Relaxed structures from a DFT study of interstitial O in HfZrO4 (Pc)

They can include metastable forms and reference structures, such as a clean host or a free molecule. Learned potentials proposed many of the starting structures, and made any amorphous part.

A periodic cell (Hf24O97Zr24, charge -2), relaxed in HSE06:
145
Lattice="-5.2731 -10.1022 5.0861 -5.25 5.0511 -10.1482 5.2808 -5.0511 -10.1641" pbc="T T T"
Zr -0.142 -1.192 -17.769
O -1.407 -4.859 -16.478
O -1.396 0.183 -16.488
O -0.698 -2.197 -15.946
Hf -2.462 -6.206 -15.221
Hf 0.199 -3.884 -15.235
Hf -2.449 -1.185 -15.227
O -1.153 -4.879 -13.966
O -3.798 -0.167 -13.988
O -1.169 0.177 -13.963
O -3.765 -5.189 -13.939
O -4.541 -7.935 -13.444
O -1.918 -7.228 -13.419
O 0.717 -2.872 -13.428
O -1.913 -2.172 -13.418
O -4.55 -2.863 -13.267
Zr -2.775 -8.925 -12.703
Zr -5.358 -6.269 -12.658
Zr -0.12 -6.255 -12.71
Zr -2.749 -3.863 -12.675
Zr 2.497 -3.865 -12.687
Zr -0.132 -1.178 -12.695
Zr -2.779 1.167 -12.698
O -4.04 -10.291 -11.419
O -1.424 -9.923 -11.419
O -4.005 -5.239 -11.404
O 1.231 -5.232 -11.433
O -1.371 -4.868 -11.436
O 3.851 -4.876 -11.418
O -4.015 -0.204 -11.424
O -1.392 0.194 -11.412
O -3.369 -7.895 -10.927
O -5.997 -7.233 -10.862
O -0.712 -7.246 -10.914
O 1.923 -2.853 -10.895
O -0.698 -2.177 -10.888
O -3.341 2.191 -10.879
O -3.269 -2.902 -10.803
O -5.777 -2.07 -10.553
Hf -2.431 -11.287 -10.15
Hf -5.086 -8.929 -10.162
Hf -2.446 -6.22 -10.19
Hf 0.199 -3.858 -10.179
Hf 0.186 -8.909 -10.148
Hf 2.825 -6.248 -10.148
Hf -5.039 -3.883 -10.098
Hf -2.439 -1.173 -10.145
Hf -5.061 1.179 -10.127
O -3.815 -10.276 -8.898
O -1.182 -9.928 -8.882
O -3.81 -5.235 -8.888
O 1.452 -5.199 -8.917
O -6.454 -4.885 -8.871
O 4.083 -4.877 -8.886
O -1.201 -4.841 -8.923
O -3.811 -0.171 -8.881
O -1.17 0.193 -8.879
O -6.469 0.198 -8.845
O -1.928 -12.293 -8.368
O -4.567 -7.914 -8.407
O 0.75 -7.889 -8.41
O -1.917 -7.244 -8.449
O 0.708 -2.847 -8.366
O -7.204 -7.236 -8.338
O 3.326 -7.227 -8.311
O -1.916 -2.149 -8.324
O -4.543 2.178 -8.302
O -4.55 -2.906 -8.249
O -7.212 -2.161 -8.247
Zr -0.136 -6.204 -7.699
Zr -0.148 -11.273 -7.571
Zr -2.779 -8.904 -7.634
Zr 2.443 -8.936 -7.586
Zr -5.411 -6.26 -7.593
Zr -8.069 -3.861 -7.605
Zr -2.772 -3.851 -7.615
Zr 2.481 -3.87 -7.603
Zr -5.44 -1.191 -7.609
Zr -0.113 -1.16 -7.605
Zr -2.772 1.179 -7.595
O -4.048 -5.211 -6.369
O 1.214 -5.227 -6.365
O -1.397 -4.852 -6.359
O -4.052 -10.279 -6.343
O 1.181 -10.261 -6.319
O -1.465 -9.911 -6.318
O -9.304 -5.236 -6.32
O -6.684 -4.866 -6.332
O -4.044 -0.188 -6.337
O -1.408 0.174 -6.322
O -0.706 -7.244 -6.073
O -3.456 -7.835 -5.971
O -0.739 -12.321 -5.812
O -5.997 -7.242 -5.783
O -8.613 -2.86 -5.767
O -3.325 -2.87 -5.777
O 1.906 -2.848 -5.787
O -5.969 -2.172 -5.762
O -0.695 -2.192 -5.79
O -3.334 2.185 -5.787
O 1.871 -7.9 -5.744
Hf -2.417 -6.27 -5.159
Hf 0.171 -13.985 -5.09
Hf -5.058 -8.932 -5.068
Hf -7.72 -6.228 -5.071
Hf -5.077 -3.872 -5.089
Hf 0.183 -3.897 -5.064
Hf -2.438 -1.202 -5.057
Hf -2.449 -11.275 -5.025
Hf 0.028 -8.804 -4.953
O -1.679 -7.803 -3.998
O -3.83 -5.271 -3.855
O -3.798 -10.223 -3.809
O -1.078 -10.156 -3.827
O -9.094 -5.242 -3.797
O -1.209 -4.984 -3.823
O -6.464 -4.863 -3.808
O -3.815 -0.185 -3.806
O -1.209 0.137 -3.778
O -4.527 -7.884 -3.257
O -7.187 -7.23 -3.253
O -4.55 -2.897 -3.275
O -1.918 -2.242 -3.259
O -1.939 -12.332 -3.238
O 0.678 -2.909 -3.243
Zr -5.421 -6.208 -2.538
Zr -2.786 -3.953 -2.533
Zr -0.158 -1.216 -2.505
Zr -2.748 -8.715 -2.437
Zr -0.263 -6.266 -2.408
O -2.255 -6.728 -2.052
O -4.034 -10.265 -1.256
O -1.368 -9.837 -1.259
O -4.106 -5.174 -1.252
O -1.321 -4.665 -1.198
O -5.962 -7.249 -0.723
O -3.352 -2.841 -0.746
O -0.675 -2.123 -0.638
O -3.34 -8.049 -0.4
Hf -2.462 -11.241 -0.007
Hf -2.424 -6.24 -0.021
Hf -5.113 -8.942 0.064
O -3.863 -10.332 1.298
O -3.846 -5.239 1.273
O -4.636 -7.967 1.921

A periodic cell (Hf24O97Zr24, charge +2), relaxed in HSE06:
145
Lattice="-5.2731 -10.1022 5.0861 -5.25 5.0511 -10.1482 5.2808 -5.0511 -10.1641" pbc="T T T"
Zr -0.187 -0.945 -17.903
O -0.244 -2.91 -17.073
O -1.42 0.063 -16.522
O -1.422 -4.951 -16.443
Hf -2.649 -1.013 -15.252
Hf -2.436 -6.255 -15.216
Hf 0.279 -3.968 -15.152
O -0.977 -2.219 -14.782
O -3.833 -5.268 -13.95
O -1.19 -4.897 -13.914
O -3.865 -0.143 -13.92
O -1.256 0.228 -13.949
O -1.812 -2.25 -13.608
O -4.446 -2.837 -13.459
O -4.558 -7.951 -13.419
O -1.919 -7.257 -13.396
O 0.759 -2.936 -13.262
Zr -2.776 -8.925 -12.667
Zr -5.431 -6.26 -12.69
Zr -0.137 -6.274 -12.655
Zr 2.522 -3.844 -12.678
Zr -0.079 -1.15 -12.698
Zr -2.813 -4.012 -12.65
Zr -2.768 1.227 -12.644
O -4.091 -10.317 -11.409
O -1.412 -9.933 -11.414
O -4.03 -5.252 -11.414
O 1.23 -5.227 -11.424
O -1.411 -4.9 -11.39
O 3.895 -4.863 -11.434
O -4.042 -0.195 -11.414
O -1.399 0.167 -11.413
O -3.346 -7.935 -10.86
O -5.992 -7.286 -10.881
O -0.711 -7.257 -10.855
O -3.335 -2.85 -10.939
O -5.974 -2.195 -10.883
O -0.731 -2.196 -10.933
O 1.96 -2.868 -10.821
O -3.375 2.183 -10.787
Hf 2.784 -6.208 -10.197
Hf 0.18 -3.864 -10.179
Hf -5.124 1.117 -10.207
Hf -2.417 -11.293 -10.124
Hf -5.084 -8.925 -10.112
Hf 0.212 -8.927 -10.136
Hf -2.444 -6.253 -10.12
Hf -5.074 -3.865 -10.14
Hf -2.45 -1.175 -10.135
O -3.829 -10.294 -8.877
O -1.175 -9.918 -8.885
O -3.825 -5.221 -8.886
O 1.41 -5.215 -8.893
O -6.444 -4.868 -8.887
O -1.198 -4.862 -8.885
O 3.997 -4.72 -8.947
O -3.804 -0.073 -8.88
O -6.423 0.207 -8.852
O -1.173 0.181 -8.876
O 0.733 -7.912 -8.352
O 3.312 -7.128 -8.442
O 0.701 -2.854 -8.364
O -4.527 -2.833 -8.375
O -1.917 -2.167 -8.351
O -1.891 -12.252 -8.307
O -4.552 -7.927 -8.342
O -7.2 -7.201 -8.31
O -1.92 -7.228 -8.327
O -7.162 -2.18 -8.348
O -4.635 2.193 -8.036
Zr -0.11 -11.251 -7.603
Zr -2.766 -8.917 -7.599
Zr 2.566 -8.858 -7.607
Zr -5.408 -6.226 -7.606
Zr -0.154 -6.234 -7.632
Zr -8.028 -3.869 -7.616
Zr -2.772 -3.865 -7.607
Zr 2.424 -3.812 -7.648
Zr -5.412 -1.187 -7.573
Zr -0.13 -1.169 -7.619
Zr -2.683 1.146 -7.538
O -4.031 -10.288 -6.339
O 1.238 -10.231 -6.331
O -1.397 -9.895 -6.339
O -9.278 -5.23 -6.342
O -4.038 -5.245 -6.34
O 1.16 -5.165 -6.348
O -6.656 -4.867 -6.34
O -1.424 -4.862 -6.33
O -3.989 -0.228 -6.331
O -1.369 0.17 -6.323
O 1.971 -7.824 -5.858
O -0.695 -12.254 -5.79
O -3.347 -7.913 -5.8
O -6.001 -7.257 -5.799
O -0.694 -7.228 -5.797
O -8.613 -2.851 -5.816
O -3.342 -2.88 -5.788
O 1.914 -2.872 -5.785
O -5.974 -2.221 -5.788
O -0.716 -2.182 -5.814
O -3.296 2.133 -5.638
Hf 0.191 -13.937 -5.133
Hf -2.441 -11.261 -5.073
Hf -5.077 -8.916 -5.062
Hf 0.193 -8.91 -5.086
Hf -7.704 -6.221 -5.08
Hf -2.452 -6.227 -5.076
Hf -5.082 -3.896 -5.068
Hf -2.442 -1.205 -5.059
Hf 0.121 -3.83 -5.045
O -3.823 -10.268 -3.811
O -1.175 -9.901 -3.813
O -3.841 -5.251 -3.803
O -9.143 -5.247 -3.827
O -6.487 -4.893 -3.804
O -1.216 -4.88 -3.793
O -3.834 -0.212 -3.799
O -1.194 0.176 -3.808
O -4.573 -7.921 -3.259
O -1.909 -7.25 -3.274
O -4.568 -2.892 -3.264
O -1.917 -2.198 -3.269
O -1.957 -12.226 -3.234
O -7.261 -7.241 -3.242
O 0.702 -2.859 -3.24
Zr -2.782 -8.924 -2.525
Zr -0.175 -6.266 -2.532
Zr -5.43 -6.236 -2.516
Zr -2.809 -3.877 -2.538
Zr -0.152 -1.17 -2.521
O -4.033 -10.29 -1.256
O -1.402 -9.929 -1.26
O -4.049 -5.245 -1.25
O -1.411 -4.866 -1.245
O -3.367 -2.846 -0.759
O -3.347 -7.91 -0.718
O -5.99 -7.26 -0.726
O -0.708 -2.18 -0.689
Hf -2.46 -11.278 0.005
Hf -5.073 -8.925 0.028
Hf -2.468 -6.238 0.025
O -3.831 -10.273 1.267
O -3.794 -5.2 1.289
O -4.55 -7.902 1.813

A periodic cell (Hf24O97Zr24, charge +1, net moment 1 μB), relaxed in HSE06:
145
Lattice="-5.2731 -10.1022 5.0861 -5.25 5.0511 -10.1482 5.2808 -5.0511 -10.1641" pbc="T T T"
Zr -0.183 -0.964 -17.88
O -0.196 -2.992 -17.211
O -1.412 0.078 -16.511
O -1.423 -4.938 -16.445
O -3.254 -2.816 -15.965
Hf -2.445 -6.238 -15.212
Hf 0.258 -3.921 -15.179
Hf -2.558 -1.092 -15.166
O -0.7 -2.048 -15.053
O -3.829 -5.247 -13.952
O -1.193 -4.871 -13.93
O -3.866 -0.149 -13.923
O -1.26 0.286 -13.94
O -4.555 -7.939 -13.42
O -1.919 -7.243 -13.4
O -4.524 -2.862 -13.439
O -1.983 -2.13 -13.337
O 0.739 -2.956 -13.25
Zr -2.775 -8.916 -12.671
Zr -5.425 -6.245 -12.686
Zr -0.143 -6.247 -12.671
Zr -2.794 -3.932 -12.66
Zr 2.514 -3.852 -12.679
Zr -0.15 -1.195 -12.745
Zr -2.771 1.218 -12.65
O -4.077 -10.309 -11.421
O -1.413 -9.928 -11.414
O -4.037 -5.241 -11.41
O 1.234 -5.238 -11.423
O -1.407 -4.884 -11.399
O 3.894 -4.864 -11.431
O -4.042 -0.198 -11.416
O -1.403 0.181 -11.403
O -3.346 -7.927 -10.866
O -5.99 -7.275 -10.873
O -0.711 -7.249 -10.861
O -3.34 -2.863 -10.877
O -5.975 -2.189 -10.874
O -0.705 -2.179 -10.872
O 1.968 -2.887 -10.814
O -3.376 2.185 -10.787
Hf 2.786 -6.21 -10.193
Hf 0.184 -3.866 -10.17
Hf -5.119 1.116 -10.212
Hf -2.427 -11.289 -10.13
Hf -5.085 -8.929 -10.119
Hf 0.204 -8.921 -10.135
Hf -2.446 -6.24 -10.127
Hf -5.076 -3.867 -10.139
Hf -2.441 -1.18 -10.142
O -3.837 -10.289 -8.889
O -1.181 -9.921 -8.887
O -3.828 -5.224 -8.88
O 1.411 -5.218 -8.89
O -6.45 -4.865 -8.882
O -1.201 -4.862 -8.884
O 4.01 -4.741 -8.937
O -3.808 -0.1 -8.881
O -6.428 0.203 -8.862
O -1.176 0.179 -8.869
O 3.295 -7.123 -8.425
O -1.906 -12.258 -8.314
O -4.555 -7.919 -8.345
O 0.726 -7.918 -8.334
O -7.212 -7.186 -8.296
O -1.921 -7.232 -8.331
O 0.698 -2.871 -8.341
O -4.545 -2.849 -8.344
O -7.172 -2.176 -8.342
O -1.928 -2.163 -8.329
O -4.599 2.2 -8.171
Zr -0.121 -11.254 -7.606
Zr -2.783 -8.926 -7.603
Zr 2.561 -8.863 -7.609
Zr -5.412 -6.228 -7.604
Zr -0.149 -6.23 -7.619
Zr -8.031 -3.867 -7.611
Zr -2.778 -3.866 -7.604
Zr 2.434 -3.835 -7.625
Zr -5.41 -1.185 -7.573
Zr -0.133 -1.185 -7.61
Zr -2.682 1.133 -7.553
O -4.043 -10.302 -6.354
O 1.233 -10.246 -6.338
O -1.403 -9.902 -6.341
O -9.282 -5.231 -6.339
O -4.04 -5.245 -6.334
O 1.19 -5.2 -6.331
O -6.659 -4.862 -6.334
O -1.419 -4.868 -6.332
O -3.985 -0.227 -6.335
O -1.368 0.169 -6.321
O -0.7 -12.259 -5.794
O -3.352 -7.919 -5.799
O -5.998 -7.254 -5.793
O -0.697 -7.233 -5.788
O -8.612 -2.851 -5.807
O -3.341 -2.884 -5.775
O 1.913 -2.867 -5.784
O -5.975 -2.211 -5.781
O -0.714 -2.19 -5.798
O -3.286 2.14 -5.674
Hf 0.19 -13.939 -5.125
Hf -2.454 -11.269 -5.076
Hf -5.082 -8.94 -5.079
Hf 0.187 -8.92 -5.083
Hf -7.704 -6.224 -5.076
Hf -2.458 -6.231 -5.075
Hf -5.085 -3.889 -5.065
Hf 0.145 -3.859 -5.054
Hf -2.446 -1.201 -5.057
O -3.832 -10.277 -3.813
O -1.19 -9.91 -3.817
O -9.143 -5.243 -3.822
O -3.846 -5.247 -3.802
O -6.489 -4.889 -3.801
O -1.222 -4.876 -3.799
O -3.838 -0.199 -3.807
O -1.195 0.176 -3.807
O -4.579 -7.927 -3.26
O -1.935 -7.238 -3.266
O -4.574 -2.884 -3.258
O -1.931 -2.186 -3.254
O -1.956 -12.239 -3.23
O -7.252 -7.242 -3.241
O 0.697 -2.863 -3.241
Zr -2.791 -8.924 -2.53
Zr -0.178 -6.26 -2.537
Zr -5.43 -6.242 -2.518
Zr -2.813 -3.872 -2.536
Zr -0.155 -1.175 -2.523
O -4.036 -10.289 -1.255
O -1.41 -9.924 -1.26
O -4.055 -5.241 -1.25
O -1.418 -4.866 -1.251
O -3.35 -7.91 -0.717
O -5.984 -7.253 -0.72
O -3.365 -2.854 -0.741
O -0.715 -2.186 -0.697
Hf -2.461 -11.277 0.009
Hf -5.076 -8.925 0.027
Hf -2.469 -6.236 0.022
O -3.835 -10.269 1.268
O -3.801 -5.201 1.286
O -4.557 -7.905 1.817

A periodic cell (Hf24O97Zr24, charge +2), relaxed in HSE06:
145
Lattice="-5.2731 -10.1022 5.0861 -5.25 5.0511 -10.1482 5.2808 -5.0511 -10.1641" pbc="T T T"
Zr -0.125 -1.17 -17.791
O -1.375 -4.864 -16.479
O -1.358 0.192 -16.504
O -0.685 -2.19 -15.979
Hf -2.403 -6.21 -15.186
Hf 0.21 -3.866 -15.243
Hf -2.404 -1.149 -15.214
O -3.801 -0.161 -13.953
O -1.154 0.188 -13.966
O -3.791 -5.206 -13.911
O -1.154 -4.862 -13.946
O 0.884 -2.843 -13.456
O -4.551 -7.922 -13.396
O -1.905 -7.218 -13.404
O -4.511 -2.83 -13.36
O -1.85 -2.198 -13.434
Zr -2.781 -8.91 -12.718
Zr -0.157 -6.275 -12.685
Zr -5.404 -6.223 -12.672
Zr 2.425 -4.045 -12.671
Zr -0.12 -1.186 -12.692
Zr -2.762 1.194 -12.68
Zr -2.742 -3.862 -12.646
O -4.001 -10.293 -11.436
O -1.391 -9.911 -11.433
O 1.256 -5.267 -11.427
O -4.03 -5.236 -11.391
O -1.382 -4.886 -11.403
O 3.895 -4.851 -11.435
O -4.036 -0.182 -11.411
O -1.39 0.167 -11.439
O -3.329 -7.924 -10.874
O -0.697 -7.255 -10.858
O -3.34 -2.862 -10.856
O 1.957 -2.87 -10.927
O -6.011 -2.198 -10.86
O -0.694 -2.211 -10.895
O -3.345 2.173 -10.877
O -5.971 -7.228 -10.846
Hf -2.469 -11.224 -10.268
Hf -5.073 -8.915 -10.165
Hf 0.192 -3.889 -10.153
Hf -2.446 -1.17 -10.163
Hf 0.197 -8.926 -10.13
Hf -2.441 -6.237 -10.14
Hf 2.851 -6.237 -10.149
Hf -5.078 -3.873 -10.14
Hf -5.084 1.17 -10.145
O -3.791 -10.322 -8.897
O -1.227 -9.954 -8.879
O 1.448 -5.251 -8.898
O -3.817 -5.24 -8.872
O -6.44 -4.882 -8.858
O -1.18 -4.877 -8.885
O 4.079 -4.854 -8.91
O -3.826 -0.182 -8.888
O -6.465 0.164 -8.868
O -1.192 0.167 -8.919
O -1.615 -12.463 -8.391
O -4.557 -7.94 -8.357
O 3.36 -7.218 -8.362
O 0.734 -2.886 -8.393
O -1.924 -2.202 -8.371
O -4.56 2.183 -8.355
O 0.702 -7.963 -8.295
O -7.206 -7.198 -8.32
O -1.912 -7.23 -8.332
O -4.577 -2.876 -8.328
O -7.27 -2.201 -8.321
Zr -0.164 -1.237 -7.684
Zr -2.814 -8.892 -7.621
Zr 2.529 -8.878 -7.587
Zr -5.391 -6.25 -7.599
Zr -0.136 -6.229 -7.601
Zr -2.782 -3.885 -7.613
Zr 2.497 -3.876 -7.611
Zr -5.416 -1.188 -7.593
Zr -2.796 1.2 -7.64
Zr -7.947 -3.925 -7.549
Zr -0.11 -10.96 -7.385
O -1.425 0.12 -6.414
O -4.028 -10.282 -6.344
O -1.411 -9.83 -6.297
O -9.266 -5.255 -6.343
O -4.034 -5.24 -6.327
O 1.243 -5.22 -6.349
O -6.636 -4.881 -6.321
O -1.401 -4.864 -6.343
O -4.041 -0.181 -6.34
O 1.288 -10.181 -6.234
O -3.355 -7.888 -5.814
O 1.937 -7.858 -5.782
O -5.987 -7.255 -5.81
O -0.694 -7.2 -5.759
O -3.35 -2.88 -5.799
O 1.932 -2.866 -5.799
O -5.974 -2.196 -5.786
O -0.714 -2.202 -5.826
O -3.35 2.197 -5.821
O -8.564 -2.873 -5.722
O -0.692 -12.142 -5.627
Hf 0.195 -13.936 -5.091
Hf -5.08 -8.926 -5.075
Hf -7.725 -6.246 -5.072
Hf -2.45 -6.214 -5.071
Hf -5.073 -3.884 -5.057
Hf 0.195 -3.871 -5.081
Hf -2.461 -1.223 -5.091
Hf -2.471 -11.292 -5.018
Hf 0.207 -8.816 -4.956
O -1.217 0.155 -3.872
O -3.836 -10.262 -3.813
O -1.198 -9.888 -3.771
O -9.111 -5.218 -3.817
O -3.823 -5.233 -3.791
O -6.473 -4.87 -3.809
O -1.195 -4.849 -3.798
O -3.864 -0.247 -3.812
O -4.558 -7.932 -3.259
O -7.206 -7.231 -3.305
O -1.921 -7.227 -3.263
O 0.724 -2.819 -3.303
O -1.939 -2.171 -3.254
O -1.956 -12.255 -3.211
O -4.564 -2.897 -3.244
Zr -2.773 -8.911 -2.532
Zr -5.422 -6.238 -2.549
Zr -0.172 -6.197 -2.514
Zr -2.787 -3.864 -2.513
Zr -0.143 -1.173 -2.548
O -4.034 -10.362 -1.325
O -1.425 -9.908 -1.233
O -4.059 -5.251 -1.221
O -1.421 -4.868 -1.247
O -6.089 -7.319 -0.865
O -3.446 -7.921 -0.674
O -3.352 -2.872 -0.681
O -0.716 -2.189 -0.742
Hf -5.177 -9.07 -0.235
Hf -2.461 -11.279 0.014
Hf -2.479 -6.239 0.015
O -3.872 -10.101 1.225
O -5.519 -7.618 1.403
O -3.842 -5.247 1.351
O -4.763 -7.937 2.546

A periodic cell (Hf24O97Zr24), relaxed in HSE06:
145
Lattice="-5.2731 -10.1022 5.0861 -5.25 5.0511 -10.1482 5.2808 -5.0511 -10.1641" pbc="T T T"
Zr -0.132 -1.178 -17.772
O -1.389 -4.875 -16.48
O -1.383 0.183 -16.501
O -0.712 -2.196 -15.965
Hf -2.423 -6.235 -15.186
Hf 0.191 -3.876 -15.232
Hf -2.436 -1.162 -15.216
O -1.173 -4.88 -13.954
O -1.185 0.188 -13.971
O -3.81 -5.228 -13.934
O -3.818 -0.164 -13.949
O -4.571 -7.949 -13.356
O -1.904 -7.214 -13.363
O -4.547 -2.864 -13.397
O 0.712 -2.874 -13.423
O -1.916 -2.18 -13.422
Zr -2.771 -8.926 -12.689
Zr -5.413 -6.239 -12.669
Zr -0.129 -6.235 -12.673
Zr -2.77 -3.866 -12.671
Zr 2.493 -3.851 -12.703
Zr -0.144 -1.182 -12.695
Zr -2.782 1.198 -12.68
O -4.022 -10.299 -11.413
O -1.401 -9.926 -11.411
O -4.032 -5.237 -11.401
O 1.248 -5.224 -11.424
O -1.394 -4.86 -11.409
O 3.889 -4.845 -11.44
O -4.058 -0.178 -11.409
O -1.415 0.172 -11.434
O -3.33 -7.921 -10.859
O -0.695 -7.225 -10.855
O -3.353 -2.855 -10.875
O 1.931 -2.86 -10.877
O -0.707 -2.19 -10.874
O -3.347 2.167 -10.86
O -5.974 -7.234 -10.846
O -6.004 -2.197 -10.849
Hf -5.073 -8.934 -10.162
Hf 2.833 -6.211 -10.17
Hf 0.188 -3.88 -10.16
Hf -2.456 -1.17 -10.159
Hf -2.437 -11.283 -10.149
Hf 0.197 -8.909 -10.133
Hf -2.441 -6.231 -10.148
Hf -5.081 -3.874 -10.146
Hf -5.105 1.17 -10.139
O -3.836 -10.288 -8.895
O -1.215 -9.89 -8.894
O -3.816 -5.232 -8.877
O 1.449 -5.23 -8.894
O -6.429 -4.885 -8.86
O -1.19 -4.867 -8.884
O 4.077 -4.863 -8.903
O -3.825 -0.18 -8.882
O -6.451 0.153 -8.866
O -1.199 0.17 -8.909
O -4.562 -7.934 -8.353
O 3.354 -7.228 -8.376
O 0.708 -2.89 -8.355
O -1.935 -2.193 -8.362
O -1.937 -12.247 -8.291
O 0.707 -7.896 -8.323
O -7.205 -7.204 -8.317
O -1.933 -7.216 -8.331
O -4.571 -2.876 -8.335
O -7.243 -2.201 -8.314
O -4.568 2.173 -8.337
Zr -0.168 -1.222 -7.66
Zr -2.801 -8.908 -7.625
Zr 2.506 -8.893 -7.593
Zr -5.388 -6.257 -7.6
Zr -0.149 -6.224 -7.607
Zr -2.784 -3.877 -7.608
Zr 2.487 -3.87 -7.61
Zr -5.418 -1.184 -7.598
Zr -2.798 1.194 -7.619
Zr -0.206 -11.178 -7.515
Zr -7.926 -3.923 -7.517
O -4.044 -10.281 -6.351
O -1.427 0.139 -6.387
O 1.238 -10.282 -6.3
O -1.419 -9.888 -6.328
O -9.26 -5.28 -6.322
O -4.031 -5.237 -6.326
O 1.229 -5.229 -6.338
O -6.62 -4.899 -6.3
O -1.407 -4.858 -6.329
O -4.049 -0.188 -6.337
O -3.356 -7.897 -5.819
O 1.917 -7.898 -5.781
O -5.993 -7.266 -5.816
O -0.709 -7.232 -5.791
O -3.346 -2.861 -5.797
O 1.928 -2.869 -5.787
O -5.976 -2.208 -5.796
O -0.714 -2.193 -5.812
O -3.361 2.185 -5.79
O -0.704 -12.227 -5.659
O -8.505 -2.959 -5.573
Hf 0.207 -13.966 -5.063
Hf -5.091 -8.933 -5.084
Hf -7.724 -6.254 -5.056
Hf -2.446 -6.227 -5.073
Hf 0.184 -3.866 -5.069
Hf -2.462 -1.19 -5.072
Hf -2.464 -11.286 -5.049
Hf 0.191 -8.9 -5.041
Hf -5.066 -3.878 -5.047
O -1.173 0.215 -3.851
O -3.85 -10.286 -3.828
O -1.196 -9.919 -3.801
O -9.107 -5.251 -3.787
O -3.812 -5.22 -3.791
O -6.46 -4.878 -3.792
O -1.19 -4.856 -3.789
O -3.82 -0.173 -3.808
O -4.565 -7.923 -3.309
O -7.206 -7.245 -3.292
O -1.915 -7.238 -3.296
O -4.554 -2.863 -3.261
O 0.716 -2.819 -3.29
O -1.923 -2.16 -3.268
O -1.963 -12.26 -3.217
Zr -2.779 -8.925 -2.572
Zr -5.423 -6.245 -2.53
Zr -0.178 -6.233 -2.512
Zr -2.78 -3.855 -2.512
Zr -0.145 -1.142 -2.546
O -4.034 -10.352 -1.313
O -1.419 -9.915 -1.249
O -4.074 -5.238 -1.231
O -1.454 -4.889 -1.237
O -3.378 -7.914 -0.861
O -6.066 -7.313 -0.843
O -3.361 -2.837 -0.728
O -0.725 -2.192 -0.749
Hf -5.133 -9.015 -0.176
Hf -2.461 -11.275 0.012
Hf -2.529 -6.267 0.032
O -3.828 -10.14 1.241
O -4.67 -7.522 1.215
O -3.806 -5.126 1.301
O -4.558 -7.98 2.552
